## Cd2Hg2STe3 (space group Pm, no. 6)
PW91 results
remark: without LO-TO splitting
highest zone-center phonon frequency: 248 cm-1

## Ba2O6PbTi (space group P4/mmm, no. 123), P = 10 GPa
SevenNet-l3i5 (machine-learned potential) results
volume: 13.8 Å³/atom

## Ge5Si3 (space group R3m, no. 160)
GGA-PBE results
hole mass (harmonic mean over directions): 0.115 m_e

## D019 Cd3Mg (space group P63/mmc, no. 194)
PBE+D3(BJ) results
density of states at the Fermi level: 0.266 states/eV per atom

## cubic BaTiO3 (space group Pm-3m)
GGA-PBE results
lattice constant a: 4.029 Å
density: 5.919 g/cm³
mean distance to the nearest neighbour: 2.182 Å
shortest distance from Ba to its first shell of neighbours: 2.849 Å
longest distance from Ba to its first shell of neighbours: 2.849 Å
measured: a = 4.018 Å (cubic perovskite, above 120 C), density = 6.02 g/cm³ (cubic)

## Pt2Zn3 (space group P63/mmc)
r²SCAN results
bulk modulus: 123 GPa

## Ba2HfO6Zr (space group Fm-3m, no. 225), -1.5% axial strain in the [110] direction
GGA-PBE results
energy relative to the unstrained cell: 2.631 meV/atom
uniaxial stress, positive in tension: -3.587 GPa

## antifluorite Mg2Ge (space group Fm-3m), on the lattice of Mg2Si
LDA results
longitudinal speed of sound in a polycrystal: 6.099 km/s
transverse speed of sound in a polycrystal: 3.789 km/s
elastic Debye temperature: 454.8 K
measured: unstrained Mg2Ge (Fm-3m): Debye temperature = 488 K

## Al4CoIr2Ni (space group P4/mmm, no. 123)
GGA-PBE results
net magnetic moment: 0.06 μB/atom

## C4Mn4Y (space group P42/nmc, no. 137)
GGA-PBE results
lattice constant a: 4.885 Å
lattice constant c: 7.003 Å

## B5InN6 (space group P-62m, no. 189), P = 6 GPa
rev-vdW-DF2 results
mean electron effective mass: 0.28 m_e

## GeO2 (space group C2/c)
HSE06@PBE results
calculated band gap: 4.76 eV
measured: GeO2 (rutile, P42/mnm): optical gap = 5.35 eV (direct-allowed transition)